Calculated properties

Formula; Symmetry; Case; measured; Theory; Remark; Result
Zr2MnIn; P4/mmm, No. 123; -; -; PET-OMat-S (machine-learned potential); -; bulk modulus 105 GPa
HfZrTi2Pd4Cu4Ga4; I-42m; -; -; PET-OMat-S (machine-learned potential); -; volume 15.2 Å³/atom
Co5Ga3; Cmmm, No. 65; -; -; optB88-vdW; -; net magnetic moment 0.51 μB/atom
NiO; R-3m, No. 166; uniaxial [1-100] strain of +1.5%; -; PBEsol; doubtful; mean electron effective mass 0.91 m_e
Al3NO7; R3m; -; -; PBEsol+D3(BJ); -; calculated band gap 2.31 eV
Sc3Co4Cu; R-3m; -; -; r2SCAN; -; volume 13.8 Å³/atom
Sr3NbFe2O9; P-3m1; -; -; OFR2; -; calculated band gap 0.00 eV
Cd6Ag2Ga; P-3m1, No. 164; -; -; SOGGA; -; density of states within about 0.2 eV of the Fermi level 0.275 states/eV per atom
V2CSb; P63/mmc; +4.5% biaxial strain in the (0001) plane, other dimensions held; -; r2SCAN; -; "density of states within about 0.2 eV of the Fermi level 0.900 states/eV per atom; energy relative to the unstrained cell 61.51 meV/atom; mean in-plane stress, positive in tension 14.66 GPa"
Sc2TiInO6; R3, No. 146; at 4 GPa; -; r2SCAN; -; change in volume -2.039 %
Ta4MoRuC2N4; Cm, No. 8; +1% (001) biaxial strain; -; AM05; -; "density of states within about 0.4 eV of the Fermi level 0.438 states/eV per atom; energy relative to the unstrained cell 3.176 meV/atom; mean in-plane stress, positive in tension 4.466 GPa"
Mg3In2O6; R3m, No. 160; -; -; SevenNet-l3i5 (machine-learned potential); -; lowest optical phonon at the zone centre (negative if imaginary) 56.76 cm⁻¹
Ca3RhCu; P21/m, No. 11; -; -; AM05; doubtful; density of states within about 0.2 eV of the Fermi level 0.361 states/eV per atom
Br; Pbcm, No. 57; -; Br (solid, Cmce): density 4.1 g/cm³ (solidified); rVV10; -; "density 4.290 g/cm³; mean distance to the nearest neighbour 2.441 Å; lattice constant a 4.135 Å; lattice constant b 8.730 Å; lattice constant c 6.855 Å; mean distance from the Br site to its first shell of neighbours 2.441 Å"
W2Mo2SeTe7; P3m1; +2% uniaxial strain along [1-100], other dimensions held; -; rev-vdW-DF2; -; mean electron effective mass 0.77 m_e
ordered Mg0.4Cd0.6Se0.8Te0.2; Imm2, No. 44; -; -; r2SCAN+rVV10; doubtful: it includes the strain energy of another functional's geometry; formation energy -0.93 eV/atom
BaPbNCl; Pmm2, No. 25; at 1.5 GPa; -; HSE06; -; "density of states within about 0.2 eV of the Fermi level 0.175 states/eV per atom; mean Fermi velocity 3.373 10⁵ m/s"
CuRuAl12; R-3, No. 148; -; -; MACE-MPA-0 (machine-learned potential); without LO-TO splitting; highest zone-center phonon frequency 344 cm-1
Cs2ThI6; Fm-3m; -; -; MS-B86bl; doubtful; hole mass (harmonic mean over directions) 1.693 m_e
ordered ZrNBr0.25Cl0.25I0.5; Ama2, No. 40; -; -; rev-vdW-DF2; -; formation energy -1.79 eV/atom
TaSn2PtS8; P2/m, No. 10; -0.5% (001) biaxial strain; -; r2SCAN+rVV10; -; "longest distance from Sn to its first shell of neighbours 2.550 Å; strain normal to the (001) plane 0.467 %"
Mn2Rh3As; P-3m1, No. 164; -; -; PET-OMat-S (machine-learned potential); -; bulk modulus 162 GPa
ordered NaIn0.5Ga0.5Se2; Amm2, No. 38; -; -; HSE06; -; calculated smallest direct gap 1.812 eV
C10H12P2O4; P-1, No. 2; -; -; HSE06+BSE; -; "binding energy of the lowest direct exciton 2.400 eV; energy of the lowest bright exciton 3.937 eV"